Compound & Space group & Case & Method & Remark & Result \\
\hline
o-hafnium dioxide & Pca2_1 & scandium–tantalum defect pair (Sc_Hf–Ta_Hf), lowest formation energy configuration for each q & HSE06 & not checked against measurements & lowest principal value of the force dipole tensor at defect charge q = 0 (positive when it dilates the crystal) -5.3 eV; P2 (q = 0), elastic dipole tensor eigenvalue with P1 ≤ P2 ≤ P3 (positive for expansion) -4.3 eV; P1 in the 0 charge state (elastic dipole principal values ordered P1 ≥ P2 ≥ P3, positive for dilatation of the crystal) -2.9 eV \\
monoclinic zirconium oxide & - & tantalum–yttrium defect pair (Ta_Zr–Y_Zr), lowest formation energy configuration for each q & r²SCAN & the supercell may bias an open shell's anisotropy; not checked against measurements & lowest principal value of the defect elastic dipole, q = -1, Fermi energy at the valence-band maximum (expansion positive) 2.2 eV; middle eigenvalue of the elastic dipole tensor, charge state -1, EF at the valence band maximum (positive for lattice expansion) 3.5 eV; highest elastic dipole principal value for the defect with charge -1, Fermi level at the top of the valence band (expansion positive) 7.4 eV \\
4H-SiC & P63mc & Al on Si's site next to Mg on Si's site, in its lowest form at each charge & DD-r²SCAN & the pair may not be bound; not checked against measurements & lowest principal value of the defect elastic dipole, q = -2, Fermi energy at the valence-band maximum (expansion positive) 12.6 eV; middle eigenvalue of the elastic dipole tensor, charge state -2, EF at the valence band maximum (positive for lattice expansion) 17.2 eV; highest elastic dipole principal value for the defect with charge -2, Fermi level at the top of the valence band (expansion positive) 21.3 eV \\
theta-aluminium oxide & - & gallium–hafnium defect pair (Ga_Al–Hf_Al), lowest formation energy configuration for each q & DD-r²SCAN & not checked against measurements & lowest principal value of the defect elastic dipole, q = -1, Fermi energy at the valence-band maximum (expansion positive) 11.3 eV; middle eigenvalue of the elastic dipole tensor, charge state -1, EF at the valence band maximum (positive for lattice expansion) 15.3 eV; highest elastic dipole principal value for the defect with charge -1, Fermi level at the top of the valence band (expansion positive) 30.3 eV \\
wurtzite AlN & P63mc & Hf on Al's site next to Y on Al's site, in its lowest form at each charge & DD-r²SCAN & not checked against measurements & lowest principal value of the defect elastic dipole, q = +1, Fermi energy at the valence-band maximum (expansion positive) 25.9 eV; middle eigenvalue of the elastic dipole tensor, charge state +1, EF at the valence band maximum (positive for lattice expansion) 28.9 eV; highest elastic dipole principal value for the defect with charge +1, Fermi level at the top of the valence band (expansion positive) 29.2 eV \\
diamond cubic elemental silicon & - & boron–platinum defect pair (B_Si–Pt_Si), lowest formation energy configuration for each q & DD-r²SCAN & - & lowest principal value of the defect elastic dipole, q = -1, Fermi energy at the valence-band maximum (expansion positive) -18.1 eV; middle eigenvalue of the elastic dipole tensor, charge state -1, EF at the valence band maximum (positive for lattice expansion) -18.1 eV; highest elastic dipole principal value for the defect with charge -1, Fermi level at the top of the valence band (expansion positive) -3.7 eV \\